{"compound": "α-quartz SiO2(10-10) surface with 7.6 vicinal silanols/nm²", "system": "band of the Si-O stretch of OH bonded to Si (the lower in wavenumber of 2 such; 3 modes per cell) at the reacting site before the step O-H* + HfCl4 → O-HfCl3* + HCl, 1.3 nm² supercell", "method": "r2SCAN+rVV10", "mean bond distance of the stretching bonds [Å]": 1.634, "Cartesian force constant of the bonded pair projected onto the bond axis [eV/Å²]": 25.0}
{"compound": "β-Si3N4(0001) with 6.0 NH2/nm² and 6.0 NH/nm²", "system": "band of the antisymmetric N-H stretch of weakly hydrogen-bonded NH2 bonded to Si (one mode per cell) at the reacting site after the step N-H* + N-Hf(NH2)3* → (N)2Hf(NH2)2* + NH3 (earlier: HfCl4 binds at N-H and loses Cl as HCl, then NH3 replaces the grafted group's Cl with NH2, releasing HCl (three times)), 1.5 nm² supercell", "method": "DFT-PBEsol", "remark": "the product may have lower forms", "mean bond distance of the stretching bonds [Å]": 1.021}